Simulation summary

1. α-cristobalite SiO₂(101) with a single-silanol density of 4.9 nm⁻², band of the O-H stretch of hydrogen-bonded OH bonded to Hf and Si (one mode per cell) at the reacting site before the step O-HfBr3* + NH3 → O-HfBr2(NH2)* + HBr (earlier: HfBr4 binds at O-H and loses Br as HBr), 1.6 nm² cell: rev-vdW-DF2 (remark: not checked against measurements) infrared intensity I⊥ (per cell, field perpendicular to the surface plane) 1.8 km/mol